DFT results

Compound; Symmetry; Theory; Remark; Energy of formation [eV per atom]; experimental value
ZrTa2Ge2Si4; C222; r²SCAN; -; -0.4; -
BeCd4S2Te3; R3m; r²SCAN; -; -0.6; -
P4O2S2TeSe; Cm; PBEsol; doubtful: it includes the strain energy of another functional's geometry; -0.4; -
Al4SbP3; P21; HSE06; -; -0.4; -
AuGaSSe; R3m; r2SCAN+D4; -; -0.1; -
Ca3Al4Cd2; P-62m; MACE-MPA-0 (machine-learned potential); -; -0.3; -
LiTiRhSn; F-43m; PET-OMAD-S+D3(BJ) (machine-learned potential); -; -0.8; -
Ta2ZrTiN4; P3m1; HSE06; doubtful: it includes the strain energy of another functional's geometry; -1.5; -
Pb2ZnSeTe2; I-4m2; LAK; -; -0.4; -
Ba4CuPdO6; C2/m; r²SCAN; -; -2.2; -
Pb2CaBiBr2Cl; P4/mmm; OFR2; -; -1.0; -
MgSO4; Pmn21; r²SCAN; -; -2.1; MgSO4 (orthorhombic): formation enthalpy -1284.9 kJ/mol (298 K)
V2Ag5Au3; Amm2; HSE06; -; 0.0; -
hexagonal MnPtGa; P63/mmc; r²SCAN; -; -0.7; -
Y2RuPtZn; Imm2; PBEsol; -; -0.7; -
KInO2; R3m; RPA@r2SCAN; -; -1.8; -
CdAgPt2In2; P-4m2; LDA; doubtful: it includes the strain energy of another functional's geometry; -0.2; -
Cd2Pb2SSe3; P3m1; HSE06; -; -0.6; -
HfGa2Al3; P-4m2; SevenNet-0 (machine-learned potential); -; -0.2; -
Ga5AlP4Bi2; Pmm2; r²SCAN; -; -0.3; -
Ca3STe2; I4/mmm; PET-OMat-S (machine-learned potential); -; -1.8; -
MgLu3N; Pm-3m; PET-OMAD-S (machine-learned potential); -; -0.8; -
SrCaZnBiAs; Cmc21; r²SCAN; -; -1.0; -
Sr2Ge; Fm-3m; r²SCAN; -; -0.6; -